Simulation summary

- hydroxylated alpha-Al2O3 (0001) carrying 15.3 × 10¹⁴ bridging OH/cm², band of the Al-O stretch of OH bonded to two Al and Hf (the higher in wavenumber of 2 such; one mode per cell) at the reacting site after the step O-H* + O-HfCl3* → (O)2HfCl2* + HCl (earlier: HfCl4 binds at O-H and loses Cl as HCl), 1.4 nm² cell: GGA-PBEsol (remark: not checked against measurements; the product may have lower forms; less sure, as it couples to atoms that were held) out-of-plane IR intensity per cell 8.3 km/mol